DFT results

| crystal | symmetry | system | method | remark | result |
|---|---|---|---|---|---|
| a-WC | - | quenched from the melt | PBEsol | some light atoms bonded to each other; a learned potential made the glass | typical distance from C to the nearest C 2.54 Å; typical distance from C to the nearest W 2.08 Å; typical distance from W to the nearest W 2.76 Å |
| Ta | Im-3m | randomly placed interstitial C atoms, 12.0 per 100 lattice sites | PBEsol | - | typical distance from C to the nearest C 3.72 Å; typical distance from C to the nearest Ta 2.04 Å; typical distance from Ta to the nearest Ta 2.76 Å |
| Ru | P63/mmc | randomly placed interstitial C atoms, 12.0 per 100 lattice sites | PBEsol | - | typical distance from C to the nearest C 2.81 Å; typical distance from C to the nearest Ru 1.98 Å; typical distance from Ru to the nearest Ru 2.60 Å |